Calculated properties

Task: estimate the optB88-vdW//r2SCAN+rVV10 result for the reaction Si-H* + SiH3Me → Si-SiH2Me* + H2 (SiH3Me = methylsilane) on Si(100)-(2×1), with one H on each dimer atom (1.18 nm² cell) (remark: r2SCAN+rVV10 missed its lab check on barriers).
Answer: activation barrier (from the adsorbed state) 2.28 eV and transition-state energy (relative to the separated reactants) 1.95 eV

Q: What does HSE06-D3(BJ)//r2SCAN+rVV10 give for the etch step (*O)2Si(OH)2 + H3PO4(g) → (*O)Si(OH)2(OPO(OH)2) + *OH (H3PO4 breaking the Si-O back bond; once the site has reacted with 1 H2O) on α-cristobalite SiO2(101) with 4.9 single silanols per nm² (1.63 nm² cell) (remark: r2SCAN+rVV10 missed its lab check on barriers; a higher saddle may lie on the way; the saddle may be that of another motion)?
A: The activation barrier (from the adsorbed state) is 1.34 eV, the transition-state energy (relative to the separated reactants) is -0.21 eV and the reverse barrier is 0.63 eV.